formula	case	theory	remark	quadrupole coupling C_Q of ¹¹⁵In [MHz]	field-gradient asymmetry η
amorphous InGaZnO4 cooled from the melt at 3 K/ps	In atom (neighbours O at 2.05, 2.07, 2.13, 2.30, 2.39 and 2.51 Å; nearest metal Zn at 2.94 Å; 2.57 Å from the defect) at an O vacancy (charge +2; the missing O was bonded to 3 In; nearest metals In at 2.3 Å, In at 2.6 Å, In at 2.7 Å, Ga at 2.8 Å and Ga at 3.1 Å)	LAK on r2SCAN geometries	such values missed their lab check, which had only other elements; a learned potential made the glass; the sign means little, as η is near 1	351	0.95